First-principles data

AlRh [#221], free-standing [110] NW (diameter 1.83 nm), modeled as a periodic Al₄₂Rh₄₂ cell of 84 atoms | r²SCAN | share of the bulk's bonds lost in the ideal cut (bonds of up to 3.09 Å): 15 % | share of undercoordinated atoms in the ideal cut: 48 %
MoP [P-6m2], free-standing 1.2 nm diameter [10-10] nanowire, 44 atoms per repeat, as Mo22P22 | r²SCAN | share of the bulk's bonds lost in the ideal cut (bonds of up to 2.94 Å): 20 % | share of undercoordinated atoms in the ideal cut: 59 %
Pt [Fm-3m], free-standing 0.86 nm diameter [100] nanowire, 15 atoms per repeat | PBEsol | share of the bulk's bonds lost in the ideal cut (bonds of up to 3.32 Å): 32 % | share of undercoordinated atoms in the ideal cut: 80 %
WSi₂ [#139], free-standing [110] NW (diameter 1.65 nm), modeled as a periodic W₂₄Si₄₈ cell of 72 atoms | r²SCAN | share of the bulk's bonds lost in the ideal cut (bonds of up to 3.13 Å): 16 % | share of undercoordinated atoms in the ideal cut: 53 %
AlNi [#221], free-standing [111] NW (diameter 1.07 nm), modeled as a periodic Al₁₉Ni₁₉ cell of 38 atoms | r²SCAN | share of the bulk's bonds lost in the ideal cut (bonds of up to 2.97 Å): 23 % | share of undercoordinated atoms in the ideal cut: 63 %
Nb [#229], free-standing [110] NW (diameter 0.45 nm), 4-atom repeat unit | r²SCAN | share of the bulk's bonds lost in the ideal cut (bonds of up to 3.45 Å): 64 % | share of undercoordinated atoms in the ideal cut: 100 %
Al [#225], free-standing [100] NW (diameter 0.55 nm), 6-atom repeat unit | r²SCAN | share of the bulk's bonds lost in the ideal cut (bonds of up to 3.38 Å): 50 % | share of undercoordinated atoms in the ideal cut: 100 %
TiAl₃ [#139], free-standing [001] NW (diameter 0.61 nm), D022 structure, 16 atoms per repeat, as Al12Ti4 | r²SCAN | share of the bulk's bonds lost in the ideal cut (bonds of up to 3.24 Å): 44 % | share of undercoordinated atoms in the ideal cut: 100 %
RhSi [#198], free-standing [111] NW (diameter 0.45 nm), modeled as a periodic Rh₅Si₅ cell of 10 atoms | r²SCAN | share of the bulk's bonds lost in the ideal cut (bonds of up to 2.98 Å): 58 % | share of undercoordinated atoms in the ideal cut: 100 %
W [#229], free-standing [100] NW (diameter 0.44 nm), 3-atom repeat unit | r²SCAN | share of the bulk's bonds lost in the ideal cut (bonds of up to 3.3 Å): 62 % | share of undercoordinated atoms in the ideal cut: 100 %
WC [#187], free-standing [10-10] NW (diameter 0.65 nm), modeled as a periodic W₈C₈ cell of 16 atoms | r²SCAN | share of the bulk's bonds lost in the ideal cut (bonds of up to 2.64 Å): 33 % | share of undercoordinated atoms in the ideal cut: 88 %
NiSi [#62], free-standing [001] NW (diameter 1.26 nm), modeled as a periodic Ni₂₉Si₂₉ cell of 58 atoms | r²SCAN | share of the bulk's bonds lost in the ideal cut (bonds of up to 2.72 Å): 19 % | share of undercoordinated atoms in the ideal cut: 53 %
Al₂Cu [#140], free-standing [001] NW (diameter 1.91 nm), modeled as a periodic Al₆₄Cu₃₂ cell of 96 atoms | r²SCAN | share of the bulk's bonds lost in the ideal cut (bonds of up to 3.06 Å): 11 % | share of undercoordinated atoms in the ideal cut: 38 %
NbP [#109], free-standing [110] NW (diameter 0.78 nm), modeled as a periodic Nb₇P₇ cell of 14 atoms | r²SCAN | share of the bulk's bonds lost in the ideal cut (bonds of up to 3.06 Å): 29 % | share of undercoordinated atoms in the ideal cut: 86 %
Ru [P63/mmc], free-standing 0.94 nm diameter [10-10] nanowire, 24 atoms per repeat | r²SCAN | share of the bulk's bonds lost in the ideal cut (bonds of up to 3.17 Å): 27 % | share of undercoordinated atoms in the ideal cut: 75 %
CoSi₂ [#225], free-standing [100] NW (diameter 1.64 nm), modeled as a periodic Co₃₀Si₆₀ cell of 90 atoms | r²SCAN | share of the bulk's bonds lost in the ideal cut (bonds of up to 2.76 Å): 14 % | share of undercoordinated atoms in the ideal cut: 44 %
MoSi₂ [#139], free-standing [110] NW (diameter 1.65 nm), modeled as a periodic Mo₂₄Si₄₈ cell of 72 atoms | r²SCAN | share of the bulk's bonds lost in the ideal cut (bonds of up to 3.13 Å): 16 % | share of undercoordinated atoms in the ideal cut: 53 %